Computed values

transition-state theory on optB88-vdW//r2SCAN+rVV10 predicts that the reaction [C11H19O2]* + Mo(CO)6 → [C11H19O2]Mo(CO)5* + CO at a full inhibitor layer of 2,2,6,6-tetramethyl-3,5-heptanedione (enol) (bound by Hthd + OH* → C11H19O2* + H2O; 1.4 per nm²), less one molecule per cell, on amorphous SiO2 surface bearing 4.1 OH groups per nm² (supercell area 1.45 nm², p_gas = 10 Pa) (remark: not checked against measurements; from a constrained structure, not a true saddle; one patch of a glass that a learned potential made; other bonds change too; the slab has a lower form; with estimated vibrations) has a log10 of the net rate per site in s⁻¹, ignoring competing reactions (150 °C) of -21.9, a log10 of the net rate per site in s⁻¹, ignoring competing reactions (250 °C) of -17.8 and a log10 of the net rate per site in s⁻¹, ignoring competing reactions (350 °C) of -15.0.